Simulation summary

TaSi (#62), +1% uniaxial strain along [001], other dimensions held
functional: PBEsol
lowest optical phonon at the zone centre (negative if imaginary): 95.03 cm⁻¹

Ruddlesden-Popper ZrBa2O4 (#139), +2.25% shear strain between [110] and [001]
functional: PBEsol
energy relative to the unstrained cell: 1.168 meV/atom
shear stress: 1.002 GPa

Hf2S (P-3m1)
functional: r²SCAN
calculated band gap: 0.00 eV

Cr3N (P6322), -4.5% biaxial strain in the (0001) plane
functional: GAM
lowest optical phonon at the zone centre (negative if imaginary): 156.2 cm⁻¹

AlFeLa2O6 (#87), -1.5% biaxial strain in the (001) plane
functional: r²SCAN
remark: not the ground state; doubtful: two programs disagree under PBEsol
energy relative to the unstrained cell: 5.477 meV/atom

InCu4La (#216), +2% biaxial strain in the (001) plane
functional: PET-OMat-S (machine-learned potential)
volume: 17.2 Å³ per atom

Al3RhCu2 (#65)
functional: LDA
density of states within about 0.2 eV of the Fermi level: 0.233 states/eV per atom

NiTi3Co4 (#229)
functional: r²SCAN
remark: without LO-TO splitting
highest zone-center phonon: 327 cm⁻¹

Pd2Nb (#12)
functional: PBEsol+SOC
density of states within about 0.4 eV of the Fermi level: 0.631 states/eV per atom

W2P3 (#187)
functional: vdW-DF
density of states within about 0.2 eV of the Fermi level: 0.263 states/eV per atom

CuAuBa (#187)
functional: vdW-DF2
formation energy: -0.74 eV per atom

In4GaAs5 (Imm2), -2% uniaxial strain along [100]
functional: r²SCAN
volume: 27.0 Å³ per atom

SbP3 (#1)
functional: HSE06+D3(BJ)
calculated band gap: 0.00 eV

ordered SnS1.5Se0.5 (#156)
functional: rev-vdW-DF2
volume: 22.8 Å³ per atom

ordered Al0.25In0.75P0.75Sb0.25 (#6)
functional: HSE06
volume: 26.3 Å³ per atom

SnInSb (#156), -0.75% uniaxial strain along [0001]
functional: LAK
volume: 33.6 Å³ per atom

ordered CsVTe0.5S0.5Se2 (#1)
functional: r²SCAN
volume: 32.3 Å³ per atom

Ni4PdCu3 (#166)
functional: r²SCAN
density of states within about 0.4 eV of the Fermi level: 0.888 states/eV per atom
spin polarisation near the Fermi level: -60.75 %
highest zone-centre vibration of the computed cell: 303.6 cm⁻¹
largest spin moment on one atom: 0.653 μB
energy of mixing from PdNi and CuNi in the R-3m structure: 8.998 meV/atom

In2Sc3Y2N7 (#160), -1.5% biaxial strain in the (0001) plane
functional: PBEsol
calculated band gap: 0.51 eV

NaRbSe (#129)
functional: MACE-MPA-0 (machine-learned potential)
shear modulus (Hill average): 11.02 GPa
Young's modulus (Hill average): 27.99 GPa
elastic constant C11: 38.99 GPa
elastic constant C12: 5.94 GPa
elastic constant C13: 15.42 GPa
elastic constant C33: 30.57 GPa

AlGa4InSb6 (#156)
functional: PBEsol
shear modulus (Hill average): 26.71 GPa
Young's modulus (Hill average): 67.74 GPa
elastic constant C11: 87.43 GPa
elastic constant C12: 33.72 GPa
elastic constant C13: 23.23 GPa
elastic constant C33: 102.7 GPa

TaRh5 (P-62m)
functional: PBEsol
elastic constant C33: 517.0 GPa
elastic constant C44: 111.6 GPa
Drude plasma energy (mean over directions): 4.397 eV
Drude plasma energy (in the basal plane): 4.013 eV
Drude plasma energy (along c): 5.079 eV
resistivity times mean free path, ρλ (mean over directions): 7.909 10⁻¹⁶ Ω m²

HfAlNaO4 (#82)
functional: TM
formation energy: -2.85 eV per atom

Cu2CdGeS2Se2 (Fmm2)
functional: PET-OMAD-S (machine-learned potential)
volume: 20.9 Å³ per atom

Y2CrN (R-3m), +3% biaxial strain in the (0001) plane
functional: r²SCAN
lowest optical phonon at the zone centre (negative if imaginary): 77.43 cm⁻¹

PSeCl (#156)
functional: LDA
remark: doubtful
static dielectric constant: 51.7

CaAu2Ge2 (I4/mmm), on the lattice of CaPd2Ge2
functional: HSE06
density of states within about 0.2 eV of the Fermi level: 0.240 states/eV per atom

hafnium tungstate (#164)
functional: optB88-vdW
volume: 16.1 Å³ per atom

ThCdK2Te4 (#10)
functional: r²SCAN
hole mass (harmonic mean over directions): 0.598 m_e

BiCu2LiS4 (#121)
functional: r²SCAN
lowest optical phonon at the zone centre (negative if imaginary): 71.06 cm⁻¹

LiZrHf2N (#123)
functional: PBEsol
lowest optical phonon at the zone centre (negative if imaginary): 113.4 cm⁻¹

MoN2F4 (#2), -0.8% uniaxial strain along [100]
functional: r2SCAN+rVV10
volume: 15.6 Å³ per atom